Computed values

## CoFe2Mn6 (P21/m)
DFT-r2SCAN results
orbital-resolved DOS at EF for Mn 3d (eV⁻¹ per Mn atom): 0.35
orbital-resolved DOS at EF for Fe 3d (eV⁻¹ per Fe atom): 0.62
orbital-resolved DOS at EF for Co 3d (eV⁻¹ per Co atom): 0.34

## Hf3Mn8Al (Cm)
DFT-r2SCAN results
orbital-resolved DOS at EF for Hf 5d (eV⁻¹ per Hf atom): 0.65
orbital-resolved DOS at EF for Mn 3d (eV⁻¹ per Mn atom): 0.57
orbital-resolved DOS at EF for Al 3p (eV⁻¹ per Al atom): 0.20

## LaMgPt4Al2 (R-3m)
DFT-r2SCAN results
orbital-resolved DOS at EF for La 5d (eV⁻¹ per La atom): 0.56
orbital-resolved DOS at EF for La 4f (eV⁻¹ per La atom): 0.082
orbital-resolved DOS at EF for Pt 5d (eV⁻¹ per Pt atom): 0.17
orbital-resolved DOS at EF for Al 3p (eV⁻¹ per Al atom): 0.40

## Ir2InTe3 (P-3m1)
r2SCAN+rVV10 results
orbital-resolved DOS at EF for In 5s (eV⁻¹ per In atom): 0.13
orbital-resolved DOS at EF for In 5p (eV⁻¹ per In atom): 0.22
orbital-resolved DOS at EF for Ir 5d (eV⁻¹ per Ir atom): 0.64
orbital-resolved DOS at EF for Te 5s (eV⁻¹ per Te atom): 0.015
orbital-resolved DOS at EF for Te 5p (eV⁻¹ per Te atom): 0.55

## Al9Pt2Y (I41/amd)
DFT-r2SCAN results
orbital-resolved DOS at EF for Y 4d (eV⁻¹ per Y atom): 0.75
orbital-resolved DOS at EF for Pt 5d (eV⁻¹ per Pt atom): 0.14
orbital-resolved DOS at EF for Al 3p (eV⁻¹ per Al atom): 0.21

## ZnIrRu (I4mm)
DFT-r2SCAN results
orbital-resolved DOS at EF for Ru 4d (eV⁻¹ per Ru atom): 1.14
orbital-resolved DOS at EF for Ir 5d (eV⁻¹ per Ir atom): 0.68
orbital-resolved DOS at EF for Zn 3d (eV⁻¹ per Zn atom): 0.026

## Tb5Ru19P12 (P-62m)
DFT-r2SCAN results
orbital-resolved DOS at EF for Tb 5d (eV⁻¹ per Tb atom): 0.36
orbital-resolved DOS at EF for Ru 4d (eV⁻¹ per Ru atom): 0.57
orbital-resolved DOS at EF for P 3p (eV⁻¹ per P atom): 0.12

## InPtCa (Pnma)
DFT-r2SCAN results
orbital-resolved DOS at EF for Ca 3d (eV⁻¹ per Ca atom): 0.26
orbital-resolved DOS at EF for Pt 5d (eV⁻¹ per Pt atom): 0.21
orbital-resolved DOS at EF for In 5s (eV⁻¹ per In atom): 0.063
orbital-resolved DOS at EF for In 5p (eV⁻¹ per In atom): 0.55

## Au5Pd6Cr (Immm)
DFT-r2SCAN results
orbital-resolved DOS at EF for Cr 3d (eV⁻¹ per Cr atom): 1.80
orbital-resolved DOS at EF for Pd 4d (eV⁻¹ per Pd atom): 0.73
orbital-resolved DOS at EF for Au 5d (eV⁻¹ per Au atom): 0.16

## SnAu2AgBa (I-4m2)
DFT-r2SCAN results
orbital-resolved DOS at EF for Ba 5d (eV⁻¹ per Ba atom): 0.39
orbital-resolved DOS at EF for Ag 4d (eV⁻¹ per Ag atom): 0.042
orbital-resolved DOS at EF for Au 5d (eV⁻¹ per Au atom): 0.10
orbital-resolved DOS at EF for Sn 5s (eV⁻¹ per Sn atom): 0.034
orbital-resolved DOS at EF for Sn 5p (eV⁻¹ per Sn atom): 0.93

## ZnAgCa3 (P21/m)
DFT-r2SCAN results
orbital-resolved DOS at EF for Ca 3d (eV⁻¹ per Ca atom): 0.57
orbital-resolved DOS at EF for Ag 4d (eV⁻¹ per Ag atom): 0.021
orbital-resolved DOS at EF for Zn 3d (eV⁻¹ per Zn atom): 0.006

## La6CS5 (C2/m)
DFT-r2SCAN results
orbital-resolved DOS at EF for La 5d (eV⁻¹ per La atom): 0.62
orbital-resolved DOS at EF for La 4f (eV⁻¹ per La atom): 0.12
orbital-resolved DOS at EF for C 2p (eV⁻¹ per C atom): 0.087
orbital-resolved DOS at EF for S 3p (eV⁻¹ per S atom): 0.052

## Zn2NiCa (Cmcm)
DFT-r2SCAN results
orbital-resolved DOS at EF for Ca 3d (eV⁻¹ per Ca atom): 0.49
orbital-resolved DOS at EF for Ni 3d (eV⁻¹ per Ni atom): 0.50
orbital-resolved DOS at EF for Zn 3d (eV⁻¹ per Zn atom): 0.009

## Tm2Rh3Ge5 (C2/c)
DFT-r2SCAN results
orbital-resolved DOS at EF for Tm 5d (eV⁻¹ per Tm atom): 0.42
orbital-resolved DOS at EF for Rh 4d (eV⁻¹ per Rh atom): 0.52
orbital-resolved DOS at EF for Ge 4s (eV⁻¹ per Ge atom): 0.043
orbital-resolved DOS at EF for Ge 4p (eV⁻¹ per Ge atom): 0.25

## Ni2BiTe (Pbcm)
DFT-r2SCAN results
orbital-resolved DOS at EF for Ni 3d (eV⁻¹ per Ni atom): 0.63
orbital-resolved DOS at EF for Bi 6s (eV⁻¹ per Bi atom): 0.063
orbital-resolved DOS at EF for Bi 6p (eV⁻¹ per Bi atom): 0.37
orbital-resolved DOS at EF for Te 5s (eV⁻¹ per Te atom): 0.051
orbital-resolved DOS at EF for Te 5p (eV⁻¹ per Te atom): 0.41

## CuPt6Sb (P4/mmm)
DFT-r2SCAN results
orbital-resolved DOS at EF for Pt 5d (eV⁻¹ per Pt atom): 0.86
orbital-resolved DOS at EF for Cu 3d (eV⁻¹ per Cu atom): 0.29
orbital-resolved DOS at EF for Sb 5s (eV⁻¹ per Sb atom): 0.023
orbital-resolved DOS at EF for Sb 5p (eV⁻¹ per Sb atom): 0.094

## Rh8Al (I4/mmm)
DFT-r2SCAN results
orbital-resolved DOS at EF for Rh 4d (eV⁻¹ per Rh atom): 1.25
orbital-resolved DOS at EF for Al 3p (eV⁻¹ per Al atom): 0.11

## Rh6NiMn (P4/mmm)
DFT-r2SCAN results
orbital-resolved DOS at EF for Mn 3d (eV⁻¹ per Mn atom): 0.52
orbital-resolved DOS at EF for Ni 3d (eV⁻¹ per Ni atom): 1.10
orbital-resolved DOS at EF for Rh 4d (eV⁻¹ per Rh atom): 1.23

## Ag4BaAs3 (P4/mmm)
DFT-r2SCAN results
orbital-resolved DOS at EF for Ba 5d (eV⁻¹ per Ba atom): 0.13
orbital-resolved DOS at EF for Ag 4d (eV⁻¹ per Ag atom): 0.093
orbital-resolved DOS at EF for As 4s (eV⁻¹ per As atom): 0.020
orbital-resolved DOS at EF for As 4p (eV⁻¹ per As atom): 0.49

## FeRh2Si (Cmcm)
DFT-r2SCAN results
orbital-resolved DOS at EF for Rh 4d (eV⁻¹ per Rh atom): 0.35
orbital-resolved DOS at EF for Fe 3d (eV⁻¹ per Fe atom): 0.78
orbital-resolved DOS at EF for Si 3p (eV⁻¹ per Si atom): 0.14

## Ti3VC2 (Imma)
DFT-r2SCAN results
orbital-resolved DOS at EF for Ti 3d (eV⁻¹ per Ti atom): 0.66
orbital-resolved DOS at EF for V 3d (eV⁻¹ per V atom): 0.70
orbital-resolved DOS at EF for C 2p (eV⁻¹ per C atom): 0.051

## NiPt2Se4 (Fd-3m)
DFT-r2SCAN results
orbital-resolved DOS at EF for Ni 3d (eV⁻¹ per Ni atom): 0.58
orbital-resolved DOS at EF for Pt 5d (eV⁻¹ per Pt atom): 0.13
orbital-resolved DOS at EF for Se 4p (eV⁻¹ per Se atom): 0.18

## Fe6TiGe (P4/mmm)
DFT-r2SCAN results
orbital-resolved DOS at EF for Ti 3d (eV⁻¹ per Ti atom): 0.27
orbital-resolved DOS at EF for Fe 3d (eV⁻¹ per Fe atom): 0.58
orbital-resolved DOS at EF for Ge 4s (eV⁻¹ per Ge atom): 0.032
orbital-resolved DOS at EF for Ge 4p (eV⁻¹ per Ge atom): 0.21

## TiCoSi (P-62m)
DFT-r2SCAN results
orbital-resolved DOS at EF for Ti 3d (eV⁻¹ per Ti atom): 0.46
orbital-resolved DOS at EF for Co 3d (eV⁻¹ per Co atom): 0.21
orbital-resolved DOS at EF for Si 3p (eV⁻¹ per Si atom): 0.11

## Ir2Co (I4/mmm)
DFT-r2SCAN results
orbital-resolved DOS at EF for Co 3d (eV⁻¹ per Co atom): 0.97
orbital-resolved DOS at EF for Ir 5d (eV⁻¹ per Ir atom): 0.90

## TaYSi (P4/nmm)
DFT-r2SCAN results
orbital-resolved DOS at EF for Y 4d (eV⁻¹ per Y atom): 0.41
orbital-resolved DOS at EF for Ta 5d (eV⁻¹ per Ta atom): 0.43
orbital-resolved DOS at EF for Si 3p (eV⁻¹ per Si atom): 0.063

## Tl3EuSr2 (P4/mmm)
DFT-r2SCAN results
orbital-resolved DOS at EF for Sr 4d (eV⁻¹ per Sr atom): 0.34
orbital-resolved DOS at EF for Eu 5d (eV⁻¹ per Eu atom): 0.46
orbital-resolved DOS at EF for Eu 4f (eV⁻¹ per Eu atom): 0.45
orbital-resolved DOS at EF for Tl 6s (eV⁻¹ per Tl atom): 0.044
orbital-resolved DOS at EF for Tl 6p (eV⁻¹ per Tl atom): 0.55

## Y3AuIn2 (P4/mmm)
DFT-r2SCAN results
orbital-resolved DOS at EF for Y 4d (eV⁻¹ per Y atom): 0.76
orbital-resolved DOS at EF for Au 5d (eV⁻¹ per Au atom): 0.097
orbital-resolved DOS at EF for In 5s (eV⁻¹ per In atom): 0.039
orbital-resolved DOS at EF for In 5p (eV⁻¹ per In atom): 0.28

## Sn4IrRhMg2 (Amm2)
DFT-r2SCAN results
orbital-resolved DOS at EF for Rh 4d (eV⁻¹ per Rh atom): 0.32
orbital-resolved DOS at EF for Ir 5d (eV⁻¹ per Ir atom): 0.35
orbital-resolved DOS at EF for Sn 5s (eV⁻¹ per Sn atom): 0.042
orbital-resolved DOS at EF for Sn 5p (eV⁻¹ per Sn atom): 0.27

## Zn2Cu5Sc (P4/mmm)
DFT-r2SCAN results
orbital-resolved DOS at EF for Sc 3d (eV⁻¹ per Sc atom): 1.11
orbital-resolved DOS at EF for Cu 3d (eV⁻¹ per Cu atom): 0.11
orbital-resolved DOS at EF for Zn 3d (eV⁻¹ per Zn atom): 0.010

## Ag2Mg9Y3 (Immm)
DFT-r2SCAN results
orbital-resolved DOS at EF for Y 4d (eV⁻¹ per Y atom): 1.61
orbital-resolved DOS at EF for Ag 4d (eV⁻¹ per Ag atom): 0.037

## Zn5Ni2Ca (Immm)
DFT-r2SCAN results
orbital-resolved DOS at EF for Ca 3d (eV⁻¹ per Ca atom): 0.54
orbital-resolved DOS at EF for Ni 3d (eV⁻¹ per Ni atom): 0.49
orbital-resolved DOS at EF for Zn 3d (eV⁻¹ per Zn atom): 0.009